{"compound": "β-Ga₂O₃", "space_group": "C2/m", "system": "nickel interstitial defect (Niᵢ), charge +2, 2 unpaired electrons, no free-carrier scattering, 1e20 defects/cm³, averaged over directions", "method": "r2SCAN + T-matrix and Boltzmann transport", "remark": "this method missed its lab check on dopants that give free carriers; the defect's scattering is probably a little low; leaves out scattering by the defect's spin or reorientation", "phonon thermal conductivity kph at 300 K for a Casimir length of 20 nm [W/m·K]": 4.82, "phonon thermal conductivity kph at 300 K for a Casimir length of 100 nm [W/m·K]": 7.40, "phonon thermal conductivity kph at 300 K for a Casimir length of 1000 nm [W/m·K]": 11.3}
{"compound": "3C-SiC", "space_group": "F-43m", "system": "Ca on C's site, charge +2, Ca relaxed off the site, no free-carrier scattering", "method": "PBEsol (partly with r2SCAN force constants) + T-matrix and Boltzmann transport", "remark": "the same calculation in r2SCAN missed its lab check on dopants that give free carriers; the defect's scattering is probably a little low; may not be converged in the phonon mesh; from a small supercell, whose images affect the defect strongly", "κ_lat(300 K) at a defect concentration of 1×10¹⁷ cm⁻³ [W/m·K]": 479, "lattice component of the thermal conductivity at 300 K with 1 × 10¹⁸ defects per cm³ [W/m·K]": 454, "κL at 300 K with 1 × 10¹⁹ defects/cm³ [W/m·K]": 342, "lattice thermal conductivity at 300 K for a defect concentration of 1 × 10²⁰ cm⁻³ [W/m·K]": 168}